* silica (space group I4₁/amd): non-SCC DFTB (tight binding) energy per atom referenced to the I4/mmm structure 292.6 meV/atom
* BaS2 (space group Cmmm): SevenNet-l3i5+D3(BJ) (machine-learned potential) (remark: doubtful: it relaxed to a cell whose proportions differ from the given one's by over 8%) energy per atom referenced to the I4/mmm structure 49.77 meV/atom
* tantala (space group Pmmn): DFT (PBE) (remark: doubtful: it includes the strain energy of another functional's geometry) energy per atom referenced to the I4/mmm structure -110.9 meV/atom